Simulation summary

rutile SnO2(110) hydroxylated to 4.7 terminal OH and 4.7 bridging OH per nm², C atom (in C2F3O2; bonded to 2 O and C) of the adsorbed product of the step OH* + CF3COOH → O2CCF3* + H2O, 0.78 nm⁻² coverage
functional: r2SCAN+rVV10
remark: the product may have lower forms
C-O bond length (min): 1.22 Å
length of the longest carbon–oxygen bond: 1.28 Å
length of the C–C bond: 1.55 Å
height above the topmost non-hydrogen atom of the adsorbate-free surface: 1.0 Å

bare monoclinic-phase HfO2 (001) substrate, C atom (bonded to 2 O, and to O and Hf of the surface) of intact adsorbed CO2, 0.95 nm⁻² coverage
functional: r2SCAN+rVV10
remark: the surface is metastable, as it has a lower form
C-O bond length (min): 1.25 Å
length of the longest carbon–oxygen bond: 1.31 Å
d(C–O_surf): 1.30 Å
d(C–Hf_surf): 2.65 Å
height above the topmost non-hydrogen atom of the adsorbate-free surface: 0.3 Å

bare Cu2O(111), C atom (bonded to 2 O and C) of intact adsorbed acetic acid, coverage 0.81 per nm²
functional: r2SCAN+rVV10
remark: another termination may be more stable; the surface is metastable, as it has a lower form; includes a rearrangement of the slab
C-O bond length (min): 1.25 Å
length of the longest carbon–oxygen bond: 1.29 Å
length of the C–C bond: 1.49 Å
height above the topmost non-hydrogen atom of the adsorbate-free surface: 2.2 Å